Calculated properties

Within r²SCAN+rVV10, AlGeS₃ (R-3) is found to have a magnetic moment of 0.00 μB/atom.

Within r²SCAN+rVV10, BaGa₂Te₄ (I422) is found to have a magnetic moment of 0.00 μB/atom.

Within r2SCAN, MnTcSi₁₄N₃₂ (P-1) is found to have an E_form of -0.49 eV/atom.

Within r2SCAN, KNaO (P4/nmm) is found to have an E_form of -1.26 eV/atom.

TbIrSi(201) surface (Pnma) was studied in PBEsol, where its work function φ equals 3.59 eV.

Within r²SCAN+rVV10, the (11-20) surface of Ga4Al2SbAs5 (P3m1) is found to have a VBM depth below vacuum of 4.97 eV.

tantalum disulfide (P-62c) was studied in r²SCAN+rVV10, where its mass density equals 6.67 g cm⁻³, its energy relative to competing phases equals 13 meV atom⁻¹, its E_coh equals 6.03 eV/atom and its electronic DOS g(E_F) equals 0.45 per eV per atom. Experimentally, TaS2 (phase not stated) has a cohesive energy of 5.87 eV per atom. Experimentally, TaS2 (trigonal) has a density of 7.16 g/cm³ (powder, x-ray diffraction).

The (210) surface of SrLa2BeN3 (P4/mmm) was studied in PBEsol, where its work function φ equals 2.12 eV.

Ga₂GeO₅ (P6/m) was studied in r2SCAN, where its magnetic moment equals 0.00 μB/atom.

In₇AlP₈ (F-43m) was studied in r²SCAN+rVV10, where its magnetic moment equals 0.00 μB/atom.

Zr₂Al₃C₃Bi₂ (P6₃/mmc) was studied in r²SCAN+rVV10, where its E_form equals -0.40 eV/atom.

Within r2SCAN, SrRh3O6 (C2/m) is found to have a Wulff-shape surface energy Σγ_hkl A_hkl/ΣA_hkl of 0.87 J m-2, an area fraction of the dominant facet family in the Wulff shape of 59 % and an equilibrium morphology flatness of 2.73.

Within r²SCAN+rVV10, NaLiNb₂Te₄ (Pnnm) is found to have a volume of 24.0 Å³ per atom.

Within HSE06, RbAgRh₂S₄ (P-3m1) is found to have a volume of 20.2 Å³ per atom.

Zr₂TiSi₂(221) surface (P4/mbm) was studied in r2SCAN, where its work function φ equals 3.90 eV.

MgTiPt₂Sb₂ (I-42d) was studied in r²SCAN+rVV10, where its compression modulus equals 131 GPa.

Within a hydrogen-like model (on r²SCAN+rVV10's band mass), Sb on Se's site in beta-SnSe (Cmcm) (remark: a hydrogen-like estimate) is found to have a depth of the defect's deepest level from the nearer band edge of 0.00 eV and a Sb acceptor level above the valence band maximum of 0.00 eV.

BeAl₃₅C₂₆As (Cm) was studied in r2SCAN, where its magnetic moment equals 0.00 μB/atom.

Within r²SCANh, Cd16Ge16N31H (P1) is found to have a volume of 13.1 Å³ per atom.

Within the study of adsorption in HSE06+D4 (starting from r²SCAN's structures), BeZnSi₂As₄(010) surface (Pc) (slab: large) is found to have a H adsorption energy (HSE06+D4) of -0.38 eV.

magnesium dodecahydro-closo-dodecaborate (R-3) was studied in HSE06, where its calculated direct gap E_g^dir equals 6.23 eV.

PdAl(100) surface (P2₁3) was studied in r2SCAN, where its specific surface energy equals 1.52 J m-2.

Within the study of adsorption in HSE06 (starting from r²SCAN's structures), Sc₂Ta₃Hg₂C₄(0001) surface (R-3m) is found to have a hybrid-DFT (HSE06) adsorption energy for *O of 2.02 eV.

Within RPA on RPBE's orbitals, for r²SCAN+rVV10's lowest face, Na₂LaInPb₄ (I4/mmm) is found to have a surface energy in the random phase approximation of 0.53 J m-2.